{"formula": "pyrochlore Tl2Pt2O7", "xc": "r2SCAN+rVV10", "mass per unit volume [g cm⁻³]": 11.55, "energy above the convex hull of competing phases [meV atom⁻¹]": -162, "cohesive energy E_c [eV atom⁻¹]": 4.27}
{"formula": "CoB (cobalt monoboride)", "sg": "Cmcm", "xc": "DFT (r2SCAN)", "mass per unit volume [g cm⁻³]": 7.59, "energy above the convex hull of competing phases [meV atom⁻¹]": 20, "cohesive energy E_c [eV atom⁻¹]": 5.73, "density of states at the Fermi energy [per eV per atom]": 0.31, "expt.": "CoB (Pnma): density 7.25 g/cm³ (291 K)"}
{"formula": "B19 VPt", "sg": "Pmma", "xc": "r2SCAN+rVV10", "mass per unit volume [g cm⁻³]": 14.40, "energy above the convex hull of competing phases [meV atom⁻¹]": -118, "cohesive energy E_c [eV atom⁻¹]": 6.20, "density of states at the Fermi energy [per eV per atom]": 0.47}
{"formula": "LiCuTe", "sg": "P4/nmm", "xc": "r2SCAN+D4", "mass per unit volume [g cm⁻³]": 5.84, "energy above the convex hull of competing phases [meV atom⁻¹]": 43}
{"formula": "TiGeAs", "sg": "P4/nmm", "xc": "DFT (r2SCAN)", "mass per unit volume [g cm⁻³]": 6.52, "energy above the convex hull of competing phases [meV atom⁻¹]": 129, "cohesive energy E_c [eV atom⁻¹]": 4.39, "density of states at the Fermi energy [per eV per atom]": 0.35}
{"formula": "NdNi2GeSi", "sg": "I4mm", "xc": "DFT (r2SCAN)", "mass per unit volume [g cm⁻³]": 7.47, "energy above the convex hull of competing phases [meV atom⁻¹]": -2, "density of states at the Fermi energy [per eV per atom]": 0.63}
{"formula": "Lu2Co", "sg": "I4/mcm", "xc": "DFT (r2SCAN)", "mass per unit volume [g cm⁻³]": 10.51, "energy above the convex hull of competing phases [meV atom⁻¹]": 63, "cohesive energy E_c [eV atom⁻¹]": 4.54, "density of states at the Fermi energy [per eV per atom]": 0.78}
{"formula": "Pt4PbP6", "sg": "C2/c", "xc": "DFT (r2SCAN)", "mass per unit volume [g cm⁻³]": 10.30, "energy above the convex hull of competing phases [meV atom⁻¹]": 0, "cohesive energy E_c [eV atom⁻¹]": 4.87, "density of states at the Fermi energy [per eV per atom]": 0.03}